DFT results

r2SCAN+rVV10 predicts that Ti<sub>2</sub>S<sub>3</sub> (titanium(III) sulfide) in R-3m has a minimum optical phonon frequency ω<sub>min</sub> at the Γ point (imaginary modes negative) of 111.5 cm⁻¹.

PET-OMat-S (machine-learned potential) gives LaCu4In in F-43m (-1% biaxial strain in the (001) plane) a minimum optical phonon frequency ω<sub>min</sub> at the Γ point (imaginary modes negative) of 99.80 cm⁻¹.

SevenNet-l3i5 (machine-learned potential) predicts that SrBi2S6 in P-31m (+2% uniaxial strain along [1-100], other dimensions held) has a minimum optical phonon frequency ω<sub>min</sub> at the Γ point (imaginary modes negative) of 52.24 cm⁻¹.

r2SCAN gives MgBeSn2P2As2 in P1 a minimum optical phonon frequency ω<sub>min</sub> at the Γ point (imaginary modes negative) of 82.76 cm⁻¹.

r2SCAN gives CaAsPN<sub>4</sub> in Cc a minimum optical phonon frequency ω<sub>min</sub> at the Γ point (imaginary modes negative) of 107.0 cm⁻¹, a direction-averaged optical dielectric constant of 4.483 and a long-wavelength refractive index n<sub>∞</sub> averaged over polarisation directions of 2.117.

PBEsol predicts that the Mn-Fe-Al-In compound Mn<sub>2</sub>Fe<sub>4</sub>Al<sub>3</sub>In<sub>3</sub> in I4/mmm (remark: doubtful: it relaxed to a cell whose proportions differ from the given one's by over 8%) has a minimum optical phonon frequency ω<sub>min</sub> at the Γ point (imaginary modes negative) of 45.36 cm⁻¹.

GFN1-xTB (tight binding) predicts that Zr<sub>2</sub>S (zirconium sulfide) in P6<sub>3</sub>/mmc has a minimum optical phonon frequency ω<sub>min</sub> at the Γ point (imaginary modes negative) of 40.76 cm⁻¹.

PET-OMAD-S (machine-learned potential) gives the Mo-Ni compound MoNi<sub>5</sub> in Cmmm a minimum optical phonon frequency ω<sub>min</sub> at the Γ point (imaginary modes negative) of 173.3 cm⁻¹.